Simulation summary

formula	space group	system	method	remark	result
Ti-Ir compound Ti₄Ir₃	-	(10-10)-oriented film, about 13 Å thick, with Zr for the outermost Ti	HISS	-	work function 3.35 eV
monoclinic HgCd₂Se₂Te	Cm, No. 8	point defect Sb_Se (next to 2 Cd and 2 Hg), 1 in 12	DFT-r2SCAN	-	substitution energy 1.79 eV
rhombohedral La-Zn-In compound La₄Zn₂In	R-3m, No. 166	neutral point defect La_Zn, 28-atom cell	DFT-HSE06	-	density of states within about 0.4 eV of the Fermi level 0.795 states/eV per atom
orthorhombic MgAl₂O₄ (magnesium aluminum oxide)	Cmcm, No. 63	-	GW (G0W0@r²SCAN)	-	theoretical widest gap near the Fermi level 8.242 eV; theoretical gap between filled and empty levels 8.242 eV
monoclinic SrCrF₅ (strontium chromium fluoride)	C2/c, No. 15	neutral point defect Va_F (site 1 of 3), 28-atom cell, from the pure elements	DFT-PBEsol	-	formation energy 4.99 eV
tetragonal LaSnO (lanthanum tin oxide)	P4/nmm, No. 129	point defect C_O, 1 in 8	DFT-PBEsol	-	density of states within about 0.4 eV of the Fermi level 0.392 states/eV per atom
orthorhombic AlAgO₂	-	point defect Fe_Al, 1 in 8	DFT-r2SCAN	-	lattice constant a 5.421 Å; lattice constant b 6.982 Å; lattice constant c 5.444 Å; mean distance from the doped site to its 4 nearest neighbours 1.874 Å; change in volume per atom 1.161 %
trigonal Mo₃WSe₃Te₅	P3m1, No. 156	point defect Br_Se (site 2 of 3), 1 in 9	rev-vdW-DF2	doubtful	net spin moment of the cell 0.353 μB; largest spin moment on one atom 0.075 μB
tetragonal Pb₂Sr₂Sb₂O	I4mm, No. 107	-	DFT-r2SCAN	-	hole mass (harmonic mean over directions) 0.139 m_e
β1-Cu3Al	Fm-3m	Cd substituting for Al, 12.5% Cd	DFT-r2SCAN	-	density of states within about 0.4 eV of the Fermi level 0.262 states/eV per atom
Rh5Pt2	I4/mmm	neutral Rh vacancy (site 3 of 3), 35-atom cell	DFT-HSE06	-	density of states within about 0.4 eV of the Fermi level 0.973 states/eV per atom
tetragonal TaSiTe	P4/nmm, No. 129	neutral point defect Va_Si, 24-atom cell	SG4	-	density of states within about 0.4 eV of the Fermi level 0.523 states/eV per atom
hexagonal Ca-Ni-Pd-Ga compound CaNiPd₃Ga₆	P-6m2, No. 187	-	DFT-r2SCAN	-	formation energy -0.57 eV/atom
tetragonal La-Y-Pd compound LaYPd₂	P4/mmm, No. 123	neutral point defect Va_La, 32-atom cell	DFT-PBEsol	-	density of states within about 0.4 eV of the Fermi level 0.688 states/eV per atom
cubic Na₃N (sodium nitride)	Pm-3m, No. 221	point defect C_N, 1 in 8	DFT-PBEsol	-	substitution energy 3.29 eV
Ba3ZrTi2O9	Amm2	H substituting for O (next to 1 Ti), 1 in 18	PBEsol+DMFT	-	largest lasting moment of a d shell in the paramagnet 0.054 μB; largest instantaneous moment of a d shell 1.133 μB